crystal & space group & case & method & result \\
\hline
Cd2SnO4 & Pbam & (010) surface, 14.9 Å film & GGA-PBEsol & mean distance to the closest neighbouring atom 2.112 angstrom; film thickness (nucleus to nucleus) 13.64 angstrom; shortest nearest-neighbor distance 2.048 angstrom \\
Fe$_3$Ge (111) & Pm$\bar{3}$m, #221 & thickness t = 6.2 Å & GGA-PBEsol & mean distance to the closest neighbouring atom 2.500 angstrom; film thickness (nucleus to nucleus) 4.532 angstrom; shortest nearest-neighbor distance 2.487 angstrom \\
MgHg$_4$S$_5$ (11$\bar{2}$0) & R3m, #160 & thickness t = 6.3 Å & GGA-PBE & mean distance to the closest neighbouring atom 2.490 angstrom; film thickness (nucleus to nucleus) 4.556 angstrom; shortest nearest-neighbor distance 2.397 angstrom \\
PdNiGe$_2$ (100) & Pmn2$_1$, #31 & thickness t = 5.3 Å & GGA-PBE & mean distance to the closest neighbouring atom 2.386 angstrom; film thickness (nucleus to nucleus) 3.598 angstrom; shortest nearest-neighbor distance 2.332 angstrom \\
Sc$_3$Ga$_2$N$_5$ (001) & C2/m, #12 & thickness t = 14.8 Å & GGA-PBEsol & mean distance to the closest neighbouring atom 2.053 angstrom; film thickness (nucleus to nucleus) 13.76 angstrom; shortest nearest-neighbor distance 1.921 angstrom \\
CuAl2-type Ta$_2$Ni (101) & I4/mcm, #140 & thickness t = 9.4 Å & DFT-LDA & mean distance to the closest neighbouring atom 2.494 angstrom; film thickness (nucleus to nucleus) 7.827 angstrom; shortest nearest-neighbor distance 2.384 angstrom \\
MoSeTe & Pmma, #51 & atomically thin sheet, 1 monolayer & PBE+D3(BJ) & mean distance to the closest neighbouring atom 2.593 angstrom; vertical height h between the lowest and highest atoms 3.683 angstrom; lattice parameter along the a axis 3.394 angstrom; b lattice parameter 5.859 angstrom \\
cubic tripotassium antimonide (110) & Fm$\bar{3}$m, #225 & thickness t = 8.9 Å & GGA-PBEsol & mean distance to the closest neighbouring atom 3.470 angstrom; film thickness (nucleus to nucleus) 6.737 angstrom; shortest nearest-neighbor distance 3.360 angstrom \\